compound; symmetry; system; functional; E(ε) − E(0) [meV per atom]; half-trace of the in-plane stress tensor (compression negative) [GPa]
Co4NiCu5; Cm; +2.4% biaxial strain in the (100) plane; PET-OMat-S (machine-learned potential); 10.29; 5.860